Calculated properties

elementary step CH3C(CH2)CH2* → TMM* + H* on Cu(111) (TMM = trimethylenemethane), tmm: trimethylenemethane by rev-vdW-DF2 → carbon-hydrogen distance in the activated complex (bond being broken) 1.66 Å, absolute value of the transition-state imaginary frequency, frozen slab 985 cm-1, Bader charge on the adsorbate in the transition state (net) -0.41 e, ZPE(TS) − ZPE(reactant state) -0.17 eV
reaction Ru(tmm)(CO)3* + O* → Ru(CH2C(CH)CH2)(CO)3* + OH* on Ru(0001), tmm: trimethylenemethane by rev-vdW-DF2 → carbon-hydrogen distance in the activated complex (bond being broken) 1.47 Å, length of the forming H-O bond in the transition state 1.30 Å, absolute value of the transition-state imaginary frequency, frozen slab 1571 cm-1, Bader charge on the adsorbate in the transition state (net) -1.74 e, ZPE(TS) − ZPE(reactant state) -0.15 eV
CH3CH(CH3)OH(ads) → CH3C(CH3)OH(ads) + H(ads) on the Co(0001) surface by rev-vdW-DF2 → carbon-hydrogen distance in the activated complex (bond being broken) 1.54 Å, absolute value of the transition-state imaginary frequency, frozen slab 915 cm-1, Bader charge on the adsorbate in the transition state (net) -0.15 e, ZPE(TS) − ZPE(reactant state) -0.18 eV
reaction (Cp)* → cyclo[CCHCHCHCH]* + H* on Ni/Si-terminated NiSi(010) (axes b < a < c) by rev-vdW-DF2 (remark: a much lower path may exist) → carbon-hydrogen distance in the activated complex (bond being broken) 1.56 Å, absolute value of the transition-state imaginary frequency, frozen slab 565 cm-1, Bader charge on the adsorbate in the transition state (net) -1.14 e, ZPE(TS) − ZPE(reactant state) -0.21 eV
the reaction Ir(CH2CHCH2)(CO)3* → Ir(CH2CCH2)(CO)3* + H* on Si-terminated IrSi(011) (axes b < a < c) by rev-vdW-DF2 → carbon-hydrogen distance in the activated complex (bond being broken) 1.75 Å, absolute value of the transition-state imaginary frequency, frozen slab 628 cm-1, Bader charge on the adsorbate in the transition state (net) -1.42 e, ZPE(TS) − ZPE(reactant state) -0.21 eV
loss of one H atom from adsorbed CH2OH to the Al/Sc-terminated Al3Sc(111) surface, leaving CHOH* and H* by rev-vdW-DF2 → carbon-hydrogen distance in the activated complex (bond being broken) 1.66 Å, absolute value of the transition-state imaginary frequency, frozen slab 1082 cm-1, Bader charge on the adsorbate in the transition state (net) -1.42 e, ZPE(TS) − ZPE(reactant state) -0.17 eV
CH3C(O)CC(CH)O(ads) → CH2C(O)CC(CH)O(ads) + H(ads) on the Ir(211) surface by rev-vdW-DF2 → carbon-hydrogen distance in the activated complex (bond being broken) 1.37 Å, absolute value of the transition-state imaginary frequency, frozen slab 556 cm-1, Bader charge on the adsorbate in the transition state (net) -0.88 e, ZPE(TS) − ZPE(reactant state) -0.13 eV
1,3-CHD* → cyclo[CH2CHCHCHCHCH]* + H* on the Ni(111) surface, chd: 1,3-cyclohexadiene by rev-vdW-DF2 → carbon-hydrogen distance in the activated complex (bond being broken) 1.38 Å, absolute value of the transition-state imaginary frequency, frozen slab 591 cm-1, Bader charge on the adsorbate in the transition state (net) -0.31 e, ZPE(TS) − ZPE(reactant state) -0.13 eV
the reaction acac* + O* → CH3C(O)CHC(CH2)O* + OH* on Pt(111), acac: acetylacetonate by rev-vdW-DF2 (remark: the barrier may be too low, as DFT didn't follow the whole path) → carbon-hydrogen distance in the activated complex (bond being broken) 1.59 Å, length of the forming H-O bond in the transition state 1.10 Å, absolute value of the transition-state imaginary frequency, frozen slab 266 cm-1, Bader charge on the adsorbate in the transition state (net) -0.85 e, ZPE(TS) − ZPE(reactant state) -0.11 eV
reaction Ti(Cp)* → Ti(cyclo[CCHCHCHCH])* + H* on Al-terminated γ-TiAl(110) by rev-vdW-DF2 → carbon-hydrogen distance in the activated complex (bond being broken) 1.62 Å, absolute value of the transition-state imaginary frequency, frozen slab 1093 cm-1, Bader charge on the adsorbate in the transition state (net) -0.64 e, ZPE(TS) − ZPE(reactant state) -0.21 eV
loss of one H atom from adsorbed CH3CH(CH3)NCHCHNC(CH)CH3 to the Al/Co-terminated CoAl(110) surface, leaving CH3CH(CH3)NCCHNC(CH)CH3* and H* by rev-vdW-DF2 (remark: the program warned about an electronic state) → carbon-hydrogen distance in the activated complex (bond being broken) 1.46 Å, absolute value of the transition-state imaginary frequency, frozen slab 629 cm-1, Bader charge on the adsorbate in the transition state (net) -2.22 e, ZPE(TS) − ZPE(reactant state) -0.12 eV
cleavage of hydrogen from surface-bound HCN, with CN and H both staying adsorbed, on NbSi2(10-12) terminated by silicon by rev-vdW-DF2 (remark: the surface itself rearranges; the barrier may be far too high, as the path may not begin at the reactant's lowest pose) → carbon-hydrogen distance in the activated complex (bond being broken) 1.53 Å, absolute value of the transition-state imaginary frequency, frozen slab 513 cm-1, Bader charge on the adsorbate in the transition state (net) -1.51 e, ZPE(TS) − ZPE(reactant state) -0.18 eV
CHCHCHCHC(ads) → CHCCHCHC(ads) + H(ads) on the W(110) surface by rev-vdW-DF2 → carbon-hydrogen distance in the activated complex (bond being broken) 1.42 Å, absolute value of the transition-state imaginary frequency, frozen slab 578 cm-1, Bader charge on the adsorbate in the transition state (net) -2.13 e, ZPE(TS) − ZPE(reactant state) -0.12 eV
Mo(CH2CHCH2)* + O* -> Mo(CH2CHCH)* + OH* on Mo (110) by rev-vdW-DF2 → carbon-hydrogen distance in the activated complex (bond being broken) 1.51 Å, length of the forming H-O bond in the transition state 1.24 Å, absolute value of the transition-state imaginary frequency, frozen slab 1456 cm-1, Bader charge on the adsorbate in the transition state (net) -1.87 e, ZPE(TS) − ZPE(reactant state) -0.11 eV
reaction cyclo[CCHCHCHCHCH]* → cyclo[CCCHCHCHCH]* + H* on Mo/Si-terminated tetragonal MoSi2(110) by rev-vdW-DF2 → carbon-hydrogen distance in the activated complex (bond being broken) 1.66 Å, absolute value of the transition-state imaginary frequency, frozen slab 795 cm-1, Bader charge on the adsorbate in the transition state (net) -1.51 e, ZPE(TS) − ZPE(reactant state) -0.11 eV
loss of one H atom from adsorbed CH3N(CH2)CH2CH2N(CH3)CH3 to the Co/Si-terminated CoSi(100) surface, leaving CH3N(CH2)CH2CHN(CH3)CH3* and H* by rev-vdW-DF2 → carbon-hydrogen distance in the activated complex (bond being broken) 1.67 Å, absolute value of the transition-state imaginary frequency, frozen slab 693 cm-1, Bader charge on the adsorbate in the transition state (net) -0.42 e, ZPE(TS) − ZPE(reactant state) -0.22 eV